Calculated properties

r2SCAN+rVV10 gives ordered GaSb0.5P0.5 (space group P-4m2) an electron mass m* in the basal (ab) plane of 0.11 mₑ and a m_e* along c of 0.13 mₑ.

r2SCAN gives RuCeH5 (space group Immm) a μ_Ru of 0.04 Bohr magnetons.

r2SCAN gives Nb2Ba4O9 (space group P-3m1) a m_h* (ab plane) of 2.3 mₑ and a c-axis hole mass m_h,c of 27 mₑ.

r2SCAN gives AlZnAu2Ba (space group I-4m2) an average Bader charge of Ba of 1.32 e, an average Bader charge of Au of -1.56 e, an average Bader charge of Zn of 0.33 e and an average Bader charge of Al of 1.48 e.

r2SCAN+rVV10 gives Pd3La3Te4 (space group I-43d) a spectral reflectance R(λ) at 450 nm of 38 %, a spectral reflectance R(λ) at 550 nm of 43 %, a spectral reflectance R(λ) at 633 nm of 46 % and a spectral reflectance R(λ) at 650 nm of 44 %.

r2SCAN+rVV10 predicts that HgPbBaO2Br2 (space group Cm) has a valence-band hole effective mass at an angle of 3° to a of 1.4 mₑ, a hole eff. mass (b direction) of 5.2 mₑ and a hole effective mass at 3° from the normal to the ab plane of 5.8 mₑ.

r2SCAN gives GaNiNb (space group F-43m) an E_hull of 0.0 meV/atom, an atomisation energy per atom of 5.08 eV/atom and a density of 7.90 g/cm3.

r2SCAN+rVV10 gives TaAgSrS4 (space group P21/m) an average volume of silver atoms by Bader partitioning of 20.0 Å^3, an average volume of strontium atoms by Bader partitioning of 19.1 Å^3, an average volume of tantalum atoms by Bader partitioning of 13.7 Å^3 and an average volume of sulfur atoms by Bader partitioning of 29.1 Å^3.

r2SCAN predicts that Pd2YSb2 (space group P4/nmm) has a V_zz(Y) of 2.27 ×10²¹ V/m² and a η of the EFG at Y of 0.00.

HSE06 predicts that RbTl2BrF2 (space group P21/m) has a computed energy band gap of 3.77 eV.

r2SCAN predicts that ordered Mg0.75Zn0.25Rh (space group R-3m) has a V/N of 14.3 Å3/atom.

r2SCAN shifted to the HSE06 gap gives CsSiF5 (space group Imm2) a refractive index n (λ → ∞) of 1.32, a high-frequency dielectric constant ε_∞ of 1.74, a refractive index at a wavelength of 589 nm of 1.32, an optical birefringence (λ → ∞) of 0.009, a Δn at 589 nm of 0.009 and an Abbe number V_d of 110.